compound	space group	system	theory	remark	result
amorphous Al2O3 with 7.2 OH per nm²	-	reaction MoCl5 → MoCl4* + Cl* at a full inhibitor layer of ethanol (bound by EtOH + OH* → C2H5O* + H2O; 5.4 per nm²), less one molecule per cell,, 1.11 nm² cell	r²SCAN+rVV10	not checked against measurements; a surface atom is drawn up, over an unknown barrier; one patch of a glass that a learned potential made; the slab has a lower form	reaction energy (from the separated reactants to the adsorbed products) 0.04 eV
amorphous In-Ga-O with In:Ga = 1:2	-	In atom (bonded to 5 O at 2.05 to 2.26 Å), no defects, quench #1	r²SCAN with semicore states	such values missed their lab check, which had only other elements; a learned potential made the glass	quadrupole coupling C_Q of ¹¹⁵In 308 MHz
porous OSG (SiCOH) with CH3/Si = 2/3 (Si₂₇C₁₈O₄₅H₅₄ cell)	-	reaction Si-O + HF → Si-F + H-O of one molecule with one Si-O bond, attack at the Si of one SiO3C1 unit, 1.63 Å bond taken as typical, leaving O shared by 2 Si with a bridging angle of 133°	PBE0-D3(BJ) on r²SCAN+rVV10 geometries	the same calculation in r2SCAN+rVV10 missed its lab check on reaction energies; the glass is a bond-switching model	reaction energy (from the free gas and the empty glass, negative if favourable) -0.20 eV
amorphous In-Ga-Zn-O (In:Ga:Zn = 2:2:1)	-	O atom (bonded to 3 Ga at 1.85 to 2.04 Å), no defects, quench #6	LAK on r²SCAN geometries	such values missed their lab check; a learned potential made the glass; the sign means little, as η is near 1	quadrupole coupling C_Q of ¹⁷O 4.86 MHz
ZrO₂:(La,Ta) in the polar Pca2₁ phase, on 6.25% and 6.25% of cation sites respectively	-	zero external stress, single Zr₂₈La₂Ta₂O₆₄ SQS cell, concerted ferroelectric switching by O migration across the cation layers via Pbcm	r²SCAN+rVV10	-	volume per cation site (at the transition state) 33.72 Å³; theoretical band gap (at the transition state) 4.1 eV
molybdenum (Mo)	Im-3m	suspended (110)-oriented film, 0.45 nm in thickness,, 2 monolayers	RPBE on rescaled r²SCAN geometries	-	density of states at the Fermi level 1.01 states/(eV atom)
non-crystalline InGaZnO₄ carrying 6.9 OH per nm² of surface	-	Cl atom (bonded to Ga of the surface) of reacted SiH2Cl2 (split into ClH2Si (on O) and Cl (on Ga)), surface coverage 0.86 nm⁻²	PBEsol ΔSCF on r²SCAN+rVV10 geometries	not checked against measurements; one small patch, and a learned potential made the glass; the surface is metastable, as it has a lower form; other products may be lower	core-level Cl 2p3/2 binding-energy shift (relative to Cl bonded to Si in gaseous SiH2Cl2) -2.97 eV
one iron atom on free-standing monolayer 1H-WS₂ with one tungsten vacancy	-	-	rev-vdW-DF2 on r²SCAN+rVV10 geometries	the same calculation in r2SCAN+rVV10 missed its lab check	binding energy (at its deepest site, against the free atom, positive if bound) 8.29 eV; energy relative to an adatom on the pristine sheet (at its deepest site) -6.34 eV
atomic F adsorbed on hydroxylated wurtzite ZnO(10-10), with 3.0 terminal OH, 3.0 bridging OH and 3.0 H2O per nm²	-	coverage of 0.75 nm⁻²	r²SCAN+rVV10	not checked against measurements; a self-trapped state could be lower; the gap nearly closes, so it's sensitive to the cell and method	adsorption energy (negative if bound) -2.02 eV; adsorption energy (against half a free F2 molecule) -1.16 eV
dissociative electron capture by gaseous CF₃SF₅ to give SF₄CF₃ + F⁻	-	parent molecule: trifluoromethylsulfur pentafluoride	r²SCAN-D4//ωB97X-D3(BJ)	not checked against measurements	thermochemical threshold energy at 0 K 0.89 eV
Rh₂Al₉	P2₁/c	r²SCAN geometry, a < b < c setting	r²SCAN + Boltzmann transport with a constant mean free path	not checked against measurements	transverse orbital magnetoresistance Δρ/ρ (averaged over three axes, with field times mean free path at 100 T nm) 3.8 %; transverse orbital magnetoresistance Δρ/ρ (averaged over three axes, with field times mean free path at 1000 T nm) 72 %; longitudinal orbital magnetoresistance Δρ/ρ (averaged over three axes, with field times mean free path at 100 T nm) 2.4 %; longitudinal orbital magnetoresistance Δρ/ρ (averaged over three axes, with field times mean free path at 1000 T nm) 37 %
noncrystalline SiO₂ surface with 4.1 OH per 100 Å²	-	etch step (*O)2SiF2 + H2O(g) + H2O(g) → (*O)SiF2(OH) + *OH + H2O(g) (H2O breaking the Si-O back bond, with a second H2O as the proton's relay; once the site has reacted with 1 HF), Si site with initial bond lengths Si-F 1.57, 1.58 Å and Si-O 1.60, 1.61 Å, breaking the 1.61 Å bond, 1.45 nm² cell	r²SCAN+rVV10	one patch of a glass that a learned potential made; one site of one small amorphous model; the surface is metastable, as it has a lower form	highest occupied level of the slab (before the step, relative to vacuum) -8.03 eV; lowest unoccupied level of the slab (before the step, relative to vacuum) -1.70 eV; change in the cell's outward dipole (at the transition state, from the surface before the step) -0.47 e Å
gas-phase dissociative ionization e⁻ + InMe2F → InMe2⁺ + F + 2 e⁻	-	-	CCSD(T)//ωB97X-D3(BJ)	not checked against measurements	thermochemical threshold energy at 0 K 11.11 eV
amorphous In-Ga-O with In:Ga = 2:1	-	O atom (bonded to 1 In and 2 Ga; 3.14 Å from the defect) at an O vacancy holding one H (charge +1; as H on metal; the missing O was bonded to 2 In and 1 Ga; nearest metals Ga at 1.9 Å, In at 2.0 Å, In at 2.1 Å, Ga at 3.4 Å and In at 3.6 Å)	r2SCAN	not checked against measurements; a learned potential made the glass; without the cell's charged background, about 0.2 eV higher per unit of positive charge; with the core hole its sign may differ	initial-state O 1s binding-energy shift (relative to its element's mean in the defect-free film) 0.12 eV; initial-state O 1s binding-energy shift (relative to the same atom without the defect) 0.05 eV
gaseous IrI(CO)	-	name: carbonyliodoiridium	ωB97M-V//ωB97X-D3(BJ)	not checked against measurements; a ground state's spin is unsure	vertical ionization energy 8.80 eV; adiabatic ionization energy 8.77 eV; adiabatic electron affinity 3.22 eV
Lu₅Si₃	P6₃/mcm	cell and coordinates from the r²SCAN meta-GGA	HSE06	-	mean Fermi velocity 3.71 ×10⁵ m/s